Crystal & System & Theory & Remark & ΔS_rxn at 298 K and 1 bar [J/(mol K)] & ΔZPE of reaction [kJ/mol] \\
\hline
gas-phase formation of Ir(HCOO)(CO)4 and H2 from IrH(CO)4 and HCOOH by protonolysis & - & ωB97X-D3(BJ) & - & -46.4 & -20.8 \\
gas-phase abstraction MoHCp(CO)3 + OH → MoCp(CO)3 + H2O & - & ωB97X-D3(BJ) & - & 20.4 & 11.7 \\
the gas-phase reaction Zr(N(CH3)2)4 + cyclo[NHSiH2NHSiH2] → Zr(cyclo[NSiH2NHSiH2])(N(CH3)2)3 + HN(CH3)2 & second reactant: a molecular model of a silazane ring of two Si; surface modeled: silicon nitride & ωB97X-D3(BJ) & a structure keeps a stray imaginary mode & 4.7 & 6.0 \\
gas-phase reaction Hf(CH3)2Cp2 + SiF(OSiH3)3 → Hf(CH3)Cp2F + Si(CH3)(OSiH3)3 & second reactant: a molecular model of a fluoride; surface modeled: silica & ωB97X-D3(BJ) & - & 0.1 & 3.3 \\
gas-phase protolysis MoOF4 + HN(CH3)2 → MoO(N(CH3)2)F3 + HF & - & ωB97X-D3(BJ) & - & -10.7 & -9.4 \\
the gas-phase abstraction Ga(C2H5)3 + H → Ga(CH3CH)(C2H5)2 + H2 & - & ωB97X-D3(BJ) & - & 26.7 & -7.1 \\
gas-phase reaction MoH2Cp2 + Si(OH)2(OSiH3)2 → MoH(OSi(OH)(OSiH3)2)Cp2 + H2 & second reactant: a molecular model of a geminal silanol; surface modeled: silica & ωB97X-D3(BJ) & - & -88.1 & -14.2 \\
gas-phase formation of SiCl(CH3)2(OCHO) and CH4 from SiCl(CH3)3 and HCOOH by protonolysis & - & ωB97X-D3(BJ) & - & -21.8 & -3.2 \\
gas-phase ligand exchange Cu(iPr-amd) + Al(CH3)2Cl → CuCl + Al(iPr-amd)(CH3)2 & iPr-amd: N,N'-diisopropylacetamidinate & ωB97X-D3(BJ) & - & -32.2 & 3.3 \\
the gas-phase insertion Pt(CH3)2(cod) + SiH2 → Pt(SiH2CH3)(CH3)(cod) & cod: 1,5-cyclooctadiene & ωB97X-D3(BJ) & - & -151.0 & 15.4 \\
the gas-phase ligand exchange Zn(C2H5)2 + AlI3 → Zn(C2H5)I + Al(C2H5)I2 & - & ωB97X-D3(BJ) & - & 10.7 & 1.2 \\
gas-phase formation of MoBr3I and HBr from MoBr4 and HI by protonolysis & - & ωB97X-D3(BJ) & - & 9.2 & 1.4 \\
the gas-phase oxidative addition Ru(CO)3 + SiH4 → RuH(SiH3)(CO)3 & - & ωB97X-D3(BJ) & - & -147.2 & 7.3 \\
gas-phase reaction MoOCl4 + SiF(OH)(OSiH3)2 → Mo(OSiF(OSiH3)2)(OH)Cl4 & second reactant: a molecular model of a silanol beside a fluoride; surface modeled: silica & ωB97X-D3(BJ) & - & -208.2 & 5.6 \\
the gas-phase addition Nb((CH3)3CN)(N(CH3)2)3 + HCl → Nb((CH3)3CNH)(N(CH3)2)3Cl & - & ωB97X-D3(BJ) & - & -151.3 & 20.0 \\
bimolecular gas-phase insertion step SiH2 + HfCl4 → Hf(SiH2Cl)Cl3 & - & ωB97X-D3(BJ) & the bond is only partly broken in the product & -141.6 & 14.7 \\